Calculated properties

Crystal; Symmetry; Functional; Energy of formation [eV per atom]
AgAlSiTe4; I-4, no. 82; DFT (r2SCAN); -0.29